Computed values

crystal  symmetry  system  method  remark  result
AlAs (aluminum arsenide)  -  As vacancy defect adjacent to an interstitial H atom (Vac(As)–Hᵢ), charge -2, atom: Al with 3 As at 2.49 to 2.61 Å and 1 Al at 2.67 Å, bonded to the defect's own Al  PBEsol ΔSCF on r2SCAN geometries  such values missed their lab check, which had only other elements; one k-point can split like atoms by about 0.3 eV  core-level Al 2p binding-energy shift (relative to the perfect crystal) -1.19 eV
a-Al₂O₃-coated a-InGaZnO₄  -  Al atom (bonded to 4 O at 1.67 to 1.89 Å; 2.7 Å from the defect's centre; 4.1 Å into the amorphous Al2O3 from the interface) at an O vacancy with added N (charge +5; 1.8 Å into the amorphous Al2O3 from the interface) in a stack  HSE06 ΔSCF  atoms' shifts narrowly missed their lab check; one small model of the interface; includes a wider rearrangement of the stack; an unsure alignment; atoms move off their sites; the frozen core made Al's shifts 12% off in test molecules  core-level Al 2p binding-energy shift (relative to the same atom without the defect) 1.75 eV
(001)Si/Al₂O₃ structure  -  Al atom (bonded to 3 O at 1.81 to 1.96 Å and 1 Al at 2.66 Å; 1.3 Å from the defect's centre; 4.6 Å into the amorphous Al2O3 from the interface) at an O vacancy (charge 0; 3.8 Å into the amorphous Al2O3 from the interface) in a stack  PBEsol ΔSCF on HSE06 geometries  atoms' shifts narrowly missed their lab check; one small model of the interface; includes a wider rearrangement of the stack; the frozen core made Al's shifts 12% off in test molecules  core-level Al 2p binding-energy shift (relative to the same atom without the defect) -0.52 eV; initial-state part of the Al 2p shift (relative to the same atom without the defect) 0.06 eV; final-state (screening) part of the Al 2p shift (relative to the same atom without the defect) -0.58 eV
4H-SiC  P63mc  Al on Si's site next to O on C's site, 4H polytype, charge -1, on the Si site with 4 C at 1.88 to 1.89 Å and the C site with 4 Si at 1.88 to 1.90 Å, atom: Al with 1 O at 1.91 Å and 3 C at 1.97 to 2.02 Å, part of the defect  PBEsol ΔSCF on r2SCAN geometries  such values missed their lab check, which had only other elements  core-level Al 2p binding-energy shift (relative to Al on Si's site at charge -1) 0.70 eV
Al₂O₃ on (0001)-oriented Al₀.₂₅Ga₀.₇₅N  -  Al atom (bonded to 5 O at 1.78 to 1.89 Å; 1.7 Å from the defect's centre; 4.2 Å into the amorphous Al2O3 from the interface at the Ga face (0001) of Al0.25Ga0.75N) at an O vacancy (charge +2; 2.7 Å into the amorphous Al2O3 from the interface at the Ga face (0001) of Al0.25Ga0.75N) in a stack  HSE06 ΔSCF  atoms' shifts narrowly missed their lab check; one small model of the interface; the glass has partly ordered; the frozen core made Al's shifts 12% off in test molecules; includes this model's interface dipole  core-level Al 2p binding-energy shift (relative to the mean line inside the Al0.25Ga0.75N without the defect) 2.10 eV
wurtzite AlN  P63mc  C on N's site next to Ga on Al's site, charge -1, atom: Al with 1 C at 1.89 Å and 3 N at 1.91 to 1.92 Å, 1.9 Å from the defect  PBEsol ΔSCF on r2SCAN geometries  such values missed their lab check, which had only other elements  core-level Al 2p binding-energy shift (relative to the perfect crystal) -1.21 eV
a-Al₂O₃-coated a-In₃GaZn₂O₈  -  Al atom (bonded to 4 O at 1.72 to 1.85 Å; 2.2 Å from the defect's centre; 2.2 Å into the amorphous Al2O3 from the interface) at an O vacancy (charge +2; 2.1 Å into the amorphous Al2O3 from the interface) in a stack  PBEsol ΔSCF on HSE06 geometries  atoms' shifts narrowly missed their lab check; one small model of the interface; includes a wider rearrangement of the stack; atoms move off their sites; the frozen core made Al's shifts 12% off in test molecules  core-level Al 2p binding-energy shift (relative to the same atom without the defect) 1.37 eV; initial-state part of the Al 2p shift (relative to the same atom without the defect) 1.42 eV; final-state (screening) part of the Al 2p shift (relative to the same atom without the defect) -0.05 eV
coherently strained Al₀.₂₅Ga₀.₇₅N on GaN(0001)  -  Al atom (bonded to 3 N at 1.85 to 1.86 Å; 2.0 Å from the defect's centre; 3.5 Å into the Al0.25Ga0.75N from the interface at the N face (000-1) of GaN) at an N vacancy (charge +1; 4.1 Å into the Al0.25Ga0.75N from the interface at the N face (000-1) of GaN) in a stack  PBEsol ΔSCF on HSE06 geometries  atoms' shifts narrowly missed their lab check; one small model of the interface; the alloy is an ordered stand-in; the frozen core made Al's shifts 12% off in test molecules  core-level Al 2p binding-energy shift (relative to the mean line inside the Al0.25Ga0.75N without the defect) 0.70 eV; initial-state part of the Al 2p shift (relative to the mean line inside the Al0.25Ga0.75N without the defect) 1.04 eV; final-state (screening) part of the Al 2p shift (relative to the mean line inside the Al0.25Ga0.75N without the defect) -0.34 eV
Si₃N₄/Al₀.₂₅Ga₀.₇₅N stack with interfaces on the polar Al₀.₂₅Ga₀.₇₅N faces  -  Al atom (bonded to 4 N at 1.89 to 1.91 Å; 3.3 Å from the defect's centre; 3.3 Å into the Al0.25Ga0.75N from the interface at the metal face (0001) of Al0.25Ga0.75N) at interstitial H (charge +1; 1.4 Å into the Al0.25Ga0.75N from the interface at the metal face (0001) of Al0.25Ga0.75N) in a stack  HSE06 ΔSCF  atoms' shifts narrowly missed their lab check; one small model of the interface; the frozen core made Al's shifts 12% off in test molecules  core-level Al 2p binding-energy shift (relative to the same atom without the defect) 0.45 eV
TiN(001)/a-Al₂O₃/TiN(001) stack  -  Al atom (bonded to 5 O at 1.82 to 2.11 Å and 1 N at 2.00 Å; bonded to the added O; 2.0 Å into the amorphous Al2O3 from the electrode's outer plane) at interstitial O (1.9 Å into the amorphous Al2O3 from the electrode's outer plane) in a stack  LAK ΔSCF on r2SCAN geometries  atoms' shifts narrowly missed their lab check; one small model of the interface; the stack has a lower, rebuilt form; includes a wider rearrangement of the stack; the shift's zero is unsure by a few tenths of an eV; the frozen core made Al's shifts 12% off in test molecules  core-level Al 2p binding-energy shift (relative to the mean line 3 to 5.5 Å from the metal in the amorphous Al2O3 without the defect) -0.76 eV
Al₂O₃ on (0001)-oriented GaN  -  Al atom (bonded to 4 O at 1.73 to 1.82 Å; 3.2 Å from the defect's centre; 1.6 Å into the amorphous Al2O3 from the interface at the Ga face (0001) of GaN) at an O vacancy with added H (charge +3; 2.7 Å into the amorphous Al2O3 from the interface at the Ga face (0001) of GaN) in a stack  PBEsol ΔSCF on HSE06 geometries  atoms' shifts narrowly missed their lab check; one small model of the interface; the glass has partly ordered; includes a wider rearrangement of the stack; atoms move off their sites; the passivant doesn't stay bonded at the defect; the frozen core made Al's shifts 12% off in test molecules  core-level Al 2p binding-energy shift (relative to the mean line inside the amorphous Al2O3 without the defect) 0.43 eV; initial-state part of the Al 2p shift (relative to the mean line inside the amorphous Al2O3 without the defect) 0.57 eV; final-state (screening) part of the Al 2p shift (relative to the mean line inside the amorphous Al2O3 without the defect) -0.14 eV
Mo(110)/amorphous Al₂O₃/Mo(110) with an excess of 6.2 O atoms nm⁻²  -  added Al atom (bonded to 3 O at 1.84 to 1.90 Å and 1 Mo at 2.75 Å; 1.0 Å outside the electrode's outer plane) at Al on Mo's site (1.0 Å outside the electrode's outer plane) in a stack  PBEsol ΔSCF on r2SCAN geometries  atoms' shifts narrowly missed their lab check; one small model of the interface; the stack has a lower, rebuilt form; the shift's zero is unsure by a few tenths of an eV; the frozen core made Al's shifts 12% off in test molecules  core-level Al 2p binding-energy shift (relative to the mean line 3 to 5.5 Å from the metal in the amorphous Al2O3 without the defect) -1.36 eV; initial-state part of the Al 2p shift (relative to the mean line 3 to 5.5 Å from the metal in the amorphous Al2O3 without the defect) -0.10 eV; final-state (screening) part of the Al 2p shift (relative to the mean line 3 to 5.5 Å from the metal in the amorphous Al2O3 without the defect) -1.26 eV
HfZrO₄ (HZO)  Pc  Al substituting for Hf adjacent to La substituting for Zr (Al(Hf)–La(Zr)), polar orthorhombic phase, Hf and Zr in alternate (001) planes, charge -2, atom: Al with 5 O at 1.82 to 2.01 Å, part of the defect  HSE06 ΔSCF on r2SCAN geometries  such values missed their lab check, which had only other elements  core-level Al 2p binding-energy shift (relative to Al on Hf's site at charge -1) -0.24 eV
ZnSe (zinc selenide)  -  Al substituting for Zn adjacent to an interstitial H atom (Al(Zn)–Hᵢ), charge 0, atom: Al with 1 H at 1.62 Å and 4 Se at 2.44 to 2.79 Å, part of the defect  r2SCAN ΔSCF  such values missed their lab check, which had only other elements  core-level Al 2p binding-energy shift (relative to Al on Zn's site at charge +1) -1.07 eV; initial-state part of the Al 2p shift (relative to Al on Zn's site at charge +1) -1.08 eV; final-state (screening) part of the Al 2p shift (relative to Al on Zn's site at charge +1) 0.01 eV
Ti₃AlC(001)/a-HfO₂/Ti₃AlC(001) stack  -  Al atom (bonded to 1 N at 2.07 Å and 5 Ti at 2.65 to 3.00 Å; bonded to the added N; in the electrode's outer plane) at interstitial N (0.3 Å outside the electrode's outer plane) in a stack  r2SCAN ΔSCF  atoms' shifts narrowly missed their lab check; one small model of the interface; the stack's own moments are left out; the frozen core made Al's shifts 12% off in test molecules  core-level Al 2p binding-energy shift (relative to the same atom without the defect) 0.50 eV
a-HfO₂-coated a-Al₂O₃  -  Al atom (bonded to 3 O at 1.84 to 1.85 Å; 1.8 Å from the defect's centre; at the interface) at an O vacancy (charge 0; 0.5 Å into the amorphous HfO2 from the interface) in a stack  HSE06 ΔSCF  atoms' shifts narrowly missed their lab check; one small model of the interface; the frozen core made Al's shifts 12% off in test molecules  core-level Al 2p binding-energy shift (relative to the same atom without the defect) -1.29 eV
h-BN  P63/mmc  Al on B's site next to B on N's site, at the measured lattice, charge -2, atom: Al with 2 N at 1.77 Å and 1 B at 1.88 Å, part of the defect  PBEsol ΔSCF on r2SCAN geometries  such values missed their lab check, which had only other elements  core-level Al 2p binding-energy shift (relative to Al on B's site at charge 0) -2.39 eV
amorphous Al2O3 on monolayer WSe2  -  Al atom (bonded to 4 O at 1.71 to 1.89 Å; 1.7 Å from the defect's centre; 2.0 Å into the amorphous Al2O3 from the interface) at an O dangling bond (backed by two Al) (charge -1; 1.3 Å into the amorphous Al2O3 from the interface) in a stack  HSE06 ΔSCF on HSE06+D3(BJ) geometries  atoms' shifts narrowly missed their lab check; one small model of the interface; the frozen core made Al's shifts 12% off in test molecules  core-level Al 2p binding-energy shift (relative to the same atom without the defect) -1.22 eV
Al2O3 on 4H-SiC(0001)  -  Al atom (bonded to 1 H at 1.76 Å and 4 O at 1.78 to 1.96 Å; bonded to the added H; 1.6 Å into the amorphous Al2O3 from the interface at the Si face (0001) of 4H-SiC) at interstitial H (charge -1; 2.8 Å into the amorphous Al2O3 from the interface at the Si face (0001) of 4H-SiC) in a stack  HSE06 ΔSCF  atoms' shifts narrowly missed their lab check; one small model of the interface; includes a wider rearrangement of the stack; atoms move off their sites; the frozen core made Al's shifts 12% off in test molecules  core-level Al 2p binding-energy shift (relative to the mean line inside the amorphous Al2O3 without the defect) -0.99 eV